Simulation summary

1. In$_{2}$CO (R3m): vdW-DF-cx density of states within about 0.4 eV of the Fermi energy 0.188 states/eV per atom
2. TaMoS$_{4}$ (P$\bar{6}$m2), In substitutional on Mo, 1 in every 4 substituted: DFT-LDA density of states within about 0.4 eV of the Fermi energy 0.597 states/eV per atom
3. HfTi$_{2}$N$_{3}$ (P$\bar{3}$m1), Cl substitutional on N (next to 6 Ti), 1 in every 12 substituted: DFT-LDA density of states within about 0.4 eV of the Fermi energy 0.400 states/eV per atom
4. Ti$_{3}$CrN$_{4}$ (Pm$\bar{3}$m): DFT (PBE) density of states within about 0.4 eV of the Fermi energy 0.393 states/eV per atom, spin polarization near the Fermi level -3.37 %, largest local spin magnetic moment μ$_{spin}$ 2.117 μB
5. hexagonal vanadium diboride: DFT-LDA density of states within about 0.4 eV of the Fermi energy 0.386 states/eV per atom
6. Si$_{7}$C (C2/m), neutral Si vacancy (site 5 of 7), 32-atom supercell: optB88-vdW density of states within about 0.4 eV of the Fermi energy 0.156 states/eV per atom
7. ordered W$_{0.75}$Mo$_{0.25}$Si$_{2}$ (Pmmm), Al substitutional on Si (next to 5 Si and 5 W), 1 in every 16 substituted: rev-vdW-DF2 density of states within about 0.4 eV of the Fermi energy 0.178 states/eV per atom
8. NbMoS$_{4}$ (P$\bar{6}$m2), Bi substitutional on S (next to 3 Mo), 6.25% Bi substitution: optB88-vdW density of states within about 0.4 eV of the Fermi energy 0.504 states/eV per atom